crystal, system, method, remark, net growth per cycle (GPC) of Ru at 300 °C [atoms/nm²]
"thermal atomic layer deposition of ruthenium on Ru(0001) with (ethylbenzene)(1,3-butadiene)ruthenium (EBBDRu) as the precursor and CH3OH as the co-reactant", "doses: 10 Pa for 2 s then 100 Pa for 10 s, with 5 s purges, PhEt: ethylbenzene", a mean-field microkinetic model on optB88-vdW//rev-vdW-DF2 (worse than guessing on published processes), "this model missed its lab check; the precursor already loosens a ligand as it lands; the model has no sink for the precursor's carbon, so any that stays limits growth; no growth of Ru, with solid C favoured; that may be false, as this functional puts deposition too far uphill; may be a numerical spike", 0.00